* W2B3 (space group R-3m): r2SCAN+rVV10 mass density 13.11 g/cm^3, atomisation energy per atom 7.43 eV atom⁻¹, density of states at the Fermi level 0.334 per eV per atom
* Cs2SnBr2Cl4 (space group I4/mmm): DFT-r2SCAN mass density 3.76 g/cm^3, signed distance to the hull of all other phases (positive above) 4 meV/atom, atomisation energy per atom 3.07 eV atom⁻¹
* Zr4BeB7 (space group Cmm2): DFT-r2SCAN mass density 5.87 g/cm^3, signed distance to the hull of all other phases (positive above) 3 meV/atom, atomisation energy per atom 6.80 eV atom⁻¹, density of states at the Fermi level 0.15 per eV per atom
* Cs2SnF6 (space group P-3m1): DFT-r2SCAN mass density 4.78 g/cm^3, signed distance to the hull of all other phases (positive above) -66 meV/atom, atomisation energy per atom 4.12 eV atom⁻¹
* trigonal K6ScHf2Te6Cl3 (space group P-31m): r2SCAN+rVV10 mass density 4.55 g/cm^3, signed distance to the hull of all other phases (positive above) 26 meV/atom, atomisation energy per atom 3.89 eV atom⁻¹, density of states at the Fermi level 0.32 per eV per atom
* orthorhombic Hf2BeSi (space group Amm2): DFT-r2SCAN mass density 10.06 g/cm^3, signed distance to the hull of all other phases (positive above) 6 meV/atom, atomisation energy per atom 5.94 eV atom⁻¹, density of states at the Fermi level 0.48 per eV per atom
* trigonal Sc7B8O3 (space group P-3m1): DFT-r2SCAN mass density 4.00 g/cm^3, signed distance to the hull of all other phases (positive above) 13 meV/atom, atomisation energy per atom 6.49 eV atom⁻¹, density of states at the Fermi level 0.27 per eV per atom
* tetragonal AlW2O6 (space group P4_2/mnm): DFT-r2SCAN mass density 8.82 g/cm^3, signed distance to the hull of all other phases (positive above) 23 meV/atom, atomisation energy per atom 6.55 eV atom⁻¹
* cubic ScHf3C4 (space group Pm-3m): DFT-r2SCAN mass density 10.44 g/cm^3, signed distance to the hull of all other phases (positive above) 49 meV/atom, atomisation energy per atom 7.61 eV atom⁻¹, density of states at the Fermi level 0.27 per eV per atom
* cubic Y3SnB (space group Pm-3m): DFT-PBEsol mass density 5.40 g/cm^3, signed distance to the hull of all other phases (positive above) 94 meV/atom, density of states at the Fermi level 0.31 per eV per atom
* hexagonal ScIr3B4 (space group P6_3/m): DFT-r2SCAN mass density 12.84 g/cm^3, signed distance to the hull of all other phases (positive above) -44 meV/atom, atomisation energy per atom 6.90 eV atom⁻¹, density of states at the Fermi level 0.11 per eV per atom
* LuPdCu3Sn (space group R3m): DFT-r2SCAN mass density 10.39 g/cm^3, signed distance to the hull of all other phases (positive above) 28 meV/atom, atomisation energy per atom 4.31 eV atom⁻¹, density of states at the Fermi level 0.052 per eV per atom